{"formula": "RaO", "case": "(11-20) slab, roughly 12 Å in thickness, outermost Ra sites occupied by Ba", "xc": "r²SCAN", "electron affinity χ [eV]": 0.5}
{"formula": "SnMgAt4", "sg": "C2/m", "case": "2D sheet, layer count 2", "xc": "HSE06+D3", "electron affinity χ [eV]": 3.3}
{"formula": "TaSmNaKO5", "sg": "P4/nmm", "case": "(100) face, film thickness 5.7 Å", "xc": "HSE06", "electron affinity χ [eV]": 1.9}
{"formula": "CrPS3Te", "case": "Co substitutional on Cr in a sheet, 1 out of 6", "xc": "HISS", "electron affinity χ [eV]": 4.5}